First-principles data

HSE06 gives Cs2HAuI6 (I4/mmm) (remark: doubtful) a hole eff. mass (directional harmonic avg.) of 1.523 m_e.